NbSeBr3 (space group P2/c) was studied in DFT-HSE06, where its computed least direct gap equals 1.83 eV.
Within DFT-r2SCAN, AgHgSbS3 (space group Cmc21) is found to have a computed least direct gap of 1.30 eV.
hexagonal SrH2 (space group P63/mmc) was studied in HSEsol, where its computed least direct gap equals 3.75 eV, its density equals 3.72 g/cm³ and its energy above competing phases equals 36 meV/atom. As measured, SrH2 (orthorhombic, Pnma) has a density of 3.26 g/cm³.
rhombohedral ZnNa2K2As2 (space group R-3m) was studied in DFT-HSE06, where its computed least direct gap equals 1.26 eV.
hexagonal BeTm4S7 (space group P63) was studied in DFT-HSE06 (remark: 4f levels left out), where its computed least direct gap equals 2.37 eV.
K2BiAs (space group P212121) was studied in DFT-HSE06, where its computed least direct gap equals 1.04 eV.
Within DFT-HSE06, rhombohedral K4Sb3AsO12 (space group R-3m) is found to have a computed least direct gap of 2.84 eV.
ThZnSbN (space group P4/nmm) was studied in DFT-HSE06, where its computed least direct gap equals 0.46 eV.
orthorhombic MoVCsO6 (space group Imma) was studied in DFT-HSE06, where its computed least direct gap equals 3.00 eV.
orthorhombic CdPrCsTe3 (space group Cmcm) was studied in DFT-HSE06 (remark: 4f levels left out), where its computed least direct gap equals 2.26 eV.
monoclinic ordered BaI1.5Br0.5 (space group C2/m) was studied in DFT-HSE06, where its computed least direct gap equals 5.06 eV and its density equals 3.68 g/cm³.
Within DFT-HSE06, rhombohedral Bi2Y4Te3 (space group R-3m) is found to have a computed least direct gap of 1.30 eV.
Within DFT-HSE06, monoclinic K3BSe3 (space group P21/m) is found to have a computed least direct gap of 3.21 eV.
Within r2SCAN+rVV10, trigonal CaSr2Br6 (space group P321) is found to have a computed least direct gap of 5.25 eV.
orthorhombic AgSH (space group Fdd2) was studied in DFT-HSE06, where its computed least direct gap equals 3.23 eV.
tetragonal NdNaO2 (space group I41/amd) was studied in DFT-HSE06 (remark: 4f levels left out), where its computed least direct gap equals 5.05 eV.
Within r2SCAN+rVV10, Cs3PdAuO4 (space group P1) is found to have a computed least direct gap of 1.83 eV.
orthorhombic Na2(OH)2·H2O (space group Amm2) was studied in DFT-HSE06, where its computed least direct gap equals 5.43 eV.
Within DFT-HSE06, tetragonal ordered CsI0.8Br0.2 (space group P4/m) is found to have a computed least direct gap of 5.03 eV.
rhombohedral ReCaO3 (space group R-3c) was studied in BEEF-vdW, where its computed least direct gap equals 1.12 eV.
cubic Cs2SiBr6 (space group Fm-3m) was studied in DFT-HSE06, where its computed least direct gap equals 2.71 eV.
Within r2SCAN+rVV10, monoclinic TcGaI4Cl3 (space group P21/m) is found to have a computed least direct gap of 0.45 eV.
orthorhombic TiLiCl3 (space group Fddd) was studied in r2SCAN+U+rVV10, where its computed least direct gap equals 2.24 eV.
Li2CdSiO4 (space group Pmn21) was studied in DFT-HSE06, where its computed least direct gap equals 4.91 eV.